DFT results

Within r2SCAN+rVV10, the etch step CH3Cl(g) → CH3 (on 1 O) + Cl (on 1 Ti) (CH3Cl breaking its C-Cl bond) on bare anatase TiO2(101) (1.16 nm² cell) is found to have a Bader charge of the reacting Ti atom at the transition state of 2.32 e, a Bader charge of the reacting O atom at the transition state of -1.05 e, a Bader charge of the reacting C atom at the transition state of 0.13 e and a Bader charge of the reacting Cl atom at the transition state of -0.54 e. The reaction Hf(OiPr)4 → C12H27HfO4* + H* (by C-H scission, with the H going to the surface's N; Hf(OiPr)4 = tetraisopropoxohafnium) on clean TiN(100) surface (1.78 nm² cell) was studied in r2SCAN+rVV10, where its Bader charge of the reacting Ti atom at the transition state equals 1.86 e, its Bader charge of the reacting N atom at the transition state equals -1.71 e, its Bader charge of the reacting C atom at the transition state equals -0.36 e and its Bader charge of the reacting H atom at the transition state equals 0.36 e. The reaction EtOH → C2H5O* + H* (by C-H scission, with further changes of bonds; EtOH = ethanol) on bare C54-TiSi2(001) (1.57 nm² cell) was studied in r2SCAN+rVV10 (remark: the slab has a lower form), where its Bader charge of the reacting Ti atom at the transition state equals 1.41 e, its Bader charge of the reacting C atom at the transition state equals 0.23 e and its Bader charge of the reacting H atom at the transition state equals -0.31 e.